Sc-doped wurtzite GaN with Sc on 41.7% of cation sites, ε = -1% (biaxial), (0001) film, Ga28Sc20N48 SQS supercell, collective wurtzite-to-wurtzite inversion via the layered-hexagonal geometry by HSE06 on r²SCAN+rVV10 geometries -> calculated bandgap (at the transition state) 3.12 eV
non-polar orthorhombic Hf0.5Zr0.5O2 (space group Pbcn) doped with 3.12 cat.% Be and charge-balanced by oxygen vacancies on 1.56% of oxygen sites, zero external stress, random alloy modelled by one Zr16Hf15BeO63 SQS by HSE06 on r²SCAN+rVV10 geometries (remark: not checked against measurements) -> calculated bandgap (counting any defect levels) 5.70 eV
polar orthorhombic (Pca21) Hf0.5Zr0.5O2 with Al on 6.25% of the cation sites and compensating vacancies on 1.56% of the O sites, (111) epitaxial film, biaxial strain of 0%, alloy modelled by one Hf15Zr15Al2O63 SQS, spatially uniform switching where the spacer layers turn polar and the polar layers turn into spacers by HSE06 on r²SCAN+rVV10 geometries (remark: the band's highest image may be no saddle; another path to the same state is lower) -> calculated bandgap (at the transition state) 5.15 eV
alpha-PbO2-type polymorph of TiO2 with 2 gallium and 1 tungsten co-substituted for titanium in every 8 formula units, lowest-energy configuration found, zero stress, space group P1 by HSE06 on r²SCAN+rVV10 geometries (remark: not checked against measurements; the α-PbO2-type cell's phonons weren't tested) -> calculated bandgap 4.07 eV
polar orthorhombic (Pca21) Hf0.5Zr0.5O2 with La on 12.5% of the cation sites and Ta on 12.5% of the cation sites, stress-free, one quasi-random Hf12Zr12La4Ta4O64 cell, uniform polarization reversal with oxygen crossing the cation planes, through Pbcm by HSE06 on r²SCAN+rVV10 geometries (remark: the polar phase is strongly distorted) -> calculated bandgap (at the transition state) 4.83 eV
α-PbO2-type TiO2 with 1 Ca substituted for Ti and 1 O vacancy per 8 formula units, lowest-energy configuration found, zero stress, space group P1 by HSE06 on r²SCAN+rVV10 geometries (remark: not checked against measurements; the α-PbO2-type cell is partly reconstructed; the α-PbO2-type cell's phonons weren't tested) -> calculated bandgap 4.23 eV
tantalum-doped tetragonal HfO2 (P42/nmc), 12.5% of cation sites occupied by Ta, with compensating vacancies on 3.12% of cation sites, zero external stress, random alloy modelled by one Hf27Ta4O64 SQS by r²SCAN (remark: not checked against measurements; the tetragonal cell is distorted, and is tetragonal only on average) -> calculated bandgap (counting any defect levels) 4.20 eV
bilayer of GaSe-type Ga2SSe (Se-Ga-Ga-S from the bottom) on H-MoTe2 in AbA BccB stacking, stacking order: bottom → top, anions: uppercase, in-plane lattices: strained to match by HSE06 on r²SCAN+rVV10 geometries (remark: not checked against measurements) -> calculated bandgap 1.35 eV